At the r2SCAN with spin–orbit coupling level, RbKZn$_2$P$_2$ (P-3m1, No. 164) shows a valence spin splitting of 0.00 meV, a valence spin splitting coefficient α of 0.00 eV Å, a conduction spin splitting of 0.00 meV and a conduction spin splitting coefficient α of 0.00 eV Å.

At the r2SCAN with spin–orbit coupling level, 4H-SnS$_2$ shows a valence spin splitting of 1 meV and a conduction spin splitting of 0.00 meV.

At the r2SCAN with spin–orbit coupling level, RhAs2 (P21/c) shows a valence spin splitting of 0.00 meV, a valence spin splitting coefficient α of 0.00 eV Å, a conduction spin splitting of 0.00 meV and a conduction spin splitting coefficient α of 0.00 eV Å.

At the r2SCAN with spin–orbit coupling level, Tl$_2$InPaCl$_8$ (P2/m, No. 10) shows a valence spin splitting of 0.00 meV, a valence spin splitting coefficient α of 0.00 eV Å, a conduction spin splitting of 0.00 meV and a conduction spin splitting coefficient α of 0.00 eV Å.

At the r2SCAN with spin–orbit coupling level, Ca$_2$InF$_7$ (P2$_1$/c, No. 14) shows a valence spin splitting of 0.00 meV, a valence spin splitting coefficient α of 0.00 eV Å, a conduction spin splitting of 0.00 meV and a conduction spin splitting coefficient α of 0.00 eV Å.

At the r2SCAN with spin–orbit coupling level, Rb$_2$SnSbH (P2$_1$/m, No. 11) shows a valence spin splitting of 0.00 meV, a valence spin splitting coefficient α of 0.00 eV Å, a conduction spin splitting of 0.00 meV and a conduction spin splitting coefficient α of 0.00 eV Å.

At the r2SCAN with spin–orbit coupling level, AgBiSe$_2$ (R-3m, No. 166) shows a valence spin splitting of 0.00 meV, a valence spin splitting coefficient α of 0.00 eV Å, a conduction spin splitting of 0.00 meV and a conduction spin splitting coefficient α of 0.00 eV Å.

At the r2SCAN with spin–orbit coupling level, BaCu$_2$H$_4$ (Cc, No. 9) shows a valence spin splitting of 33 meV and a conduction spin splitting of 3 meV.

According to r2SCAN with spin–orbit coupling, Tl4SrZn3F12 (Im-3m) has a valence spin splitting of 0.00 meV, a valence spin splitting coefficient α of 0.00 eV Å, a conduction spin splitting of 0.00 meV and a conduction spin splitting coefficient α of 0.00 eV Å.

At the r2SCAN with spin–orbit coupling level, C$_9$H$_{12}$OS$_5$ (P-1, No. 2) shows a valence spin splitting of 0.00 meV, a valence spin splitting coefficient α of 0.00 eV Å, a conduction spin splitting of 0.00 meV and a conduction spin splitting coefficient α of 0.00 eV Å.

At the r2SCAN with spin–orbit coupling level, C$_{13}$H$_{10}$N$_2$O$_3$ (P-1, No. 2) shows a valence spin splitting of 0.00 meV, a valence spin splitting coefficient α of 0.00 eV Å, a conduction spin splitting of 0.00 meV and a conduction spin splitting coefficient α of 0.00 eV Å.

According to r2SCAN with spin–orbit coupling, Y2GeBr2 (P-3m1) has a valence spin splitting of 0.00 meV, a valence spin splitting coefficient α of 0.00 eV Å, a conduction spin splitting of 0.00 meV and a conduction spin splitting coefficient α of 0.00 eV Å.